Calculated properties

Calculations on the band of the Si-O stretch of OH bonded to Si (2 modes per cell) at the reacting site before the step Mg-O-H* + Hf(NMe2)4 → Mg-O-Hf(NMe2)3* + HNMe2 (earlier: MgCp2 binds at O-H and loses Cp as CpH, then H2O replaces the grafted group's Cp with OH, releasing CpH) on α-cristobalite SiO2(101) slab bearing 4.9 single silanols (≡Si-OH) per square nanometer of surface (lateral cell size 1.6 nm²) with DFT (PBEsol) (remark: other bonds also changed, which the equation doesn't show) yield a mean internuclear distance r of the bonds taking part in the stretch of 1.650 angstrom.